{"compound": "CsYbI3", "space_group": "Pnma", "system": "(001) surface, 8.3 Å film", "method": "HSE06 hybrid DFT", "remark": "doubtful: it includes the strain energy of another functional's geometry", "surface energy [J/m2]": 0.1}
{"compound": "NbRh2Al", "system": "film with its surfaces parallel to the (110) planes, ~8 Å thick, outermost Al replaced by Cd", "method": "HSE06 hybrid DFT", "computed band gap [eV]": 0.0}
{"compound": "silver thioarsenate (Ag3AsS4)", "space_group": "I-42m", "system": "(100) slab, 5.6 Å thick", "method": "PET-OMat-S+D3(BJ) (machine-learned potential)", "surface energy [J/m2]": 0.5}
{"compound": "Ta2NbAl9", "space_group": "I4/mmm", "system": "neutral aluminum-on-niobium antisite, periodic cell with 48 atoms", "method": "r2SCAN meta-GGA", "density of states within about 0.4 eV of the Fermi level [states/eV per atom]": 0.241}
{"compound": "ordered ZrI0.5Cl0.5Br2", "space_group": "Amm2", "method": "SevenNet-0 (machine-learned potential)", "remark": "doubtful: it includes the strain energy of another functional's geometry", "formation energy [eV/atom]": -1.5}
{"compound": "Ca2Rh", "space_group": "I4/mcm", "method": "PET-MAD-S 1.6 (machine-learned potential)", "volume [Å³/atom]": 26}
{"compound": "HfSSe", "space_group": "P-1", "system": "P substituting for S, 1 in 12", "method": "rSCAN", "computed widest gap near the Fermi level [eV]": 0.905, "computed gap between filled and empty levels [eV]": 0.000}
{"compound": "Sc3RuGa2Al3", "space_group": "P-62m", "method": "HSE06 hybrid DFT", "formation energy [eV/atom]": -0.8}